| Crystal | Case | Method | Remark | Bader atomic charge q(Ge) in the electronic ground state [e] | QTAIM charge of Ge in the presence of the core hole, including the hole's charge [e] |
|---|---|---|---|---|---|
| Ge(100)-(2×1):H with H–Ge–Ge–H dimers | surface Ge atom (bonded to 3 Ge, and to C of the adsorbate; level with the adsorbate-free surface's top heavy atom) beside the adsorbed product of the step Ge-H* + AlMe2(OiPr) → Ge-Me* + AlHMe(OiPr), coverage 0.78 per nm² | r2SCAN on r2SCAN+rVV10 geometries | the product may have lower forms | 0.40 | 0.07 |